Compound  Method  Remark  0 K dissociation energy [eV]
the gas-phase dissociation SnMe(OH)2⁻ → SnMe(OH) + OH⁻  ωB97M-V//ωB97X-D3(BJ)  not checked against measurements  2.99
gas-phase dissociation HfMe(OMe)⁺ → Hf(OMe)⁺ + CH3  ωB97M-V//ωB97X-D3(BJ)  not checked against measurements  2.77